compound; space group; case; theory; remark; result
hexagonal ScSeF; P6₃mc, No. 186; -; HSE12; doubtful; hole mass (harmonic mean over directions) 2.737 m_e
monoclinic C₆N₄; P2₁/c, No. 14; +0.8% isotropic strain within the (010) plane; MVS; doubtful; hole mass (harmonic mean over directions) 2.155 m_e
NiAs-type MgTe; -; uniaxially strained by +2% along [112̄0]; LDA; -; hole mass (harmonic mean over directions) 0.273 m_e
Mg4SnO5; I4; -; PBEsol; -; hole mass (harmonic mean over directions) 1.047 m_e
cubic Na₉AsTe₃; Pm3̄m, No. 221; -; HLE17; doubtful; hole mass (harmonic mean over directions) 1.364 m_e
orthorhombic Cs₄AuH₃ (cesium gold hydride); Fmmm, No. 69; ordered variant in Fmm2; PBEsol+D3; doubtful; hole mass (harmonic mean over directions) 0.846 m_e
BeCdHgTe3; Cm; -; r2SCAN; -; "hole mass (harmonic mean over directions) 0.211 m_e; shear modulus (Hill average) 19.54 GPa; Young's modulus (Hill average) 51.26 GPa; Poisson's ratio (Hill average) 0.312; longitudinal speed of sound in a polycrystal 3.345 km/s"
orthorhombic SnMgSe₂ (tin magnesium selenide); Pmc2₁, No. 26; in the PbMgSe₂ lattice; r2SCAN; -; hole mass (harmonic mean over directions) 0.668 m_e